formula & symmetry & case & functional & remark & result & observed \\
\hline
Zn2In2S5 & R3m & substitutional selenium on the sulfur site (SeS) (next to 1 Zn), 1 of 20 replaced & HISS & - & calculated widest gap near the Fermi level 1.241 eV; calculated gap between filled and empty levels 1.241 eV & undoped Zn2In2S5 (IIIa, R3m): band gap 2.62 eV (300 K, direct, E perpendicular to c, reflection) \\
open-framework Si (Si24) & Cmcm & Rh substituting for Si (site 3 of 3), 1 in 36 & r²SCAN & - & net spin moment of the cell 1 μB; largest spin moment on one atom 0.125 μB & - \\
YGaF6 & Fm-3m & neutral gallium monovacancy (VGa), periodic cell with 32 atoms & vdW-DF2 & - & net spin moment of the cell 3 μB; largest spin moment on one atom 0.477 μB & - \\
NbWMo & I4mm & (100) face, 11.1 Å thick layer & HSE06 & doubtful: it includes the strain energy of another functional's geometry & surface energy 3.8 J/m² & - \\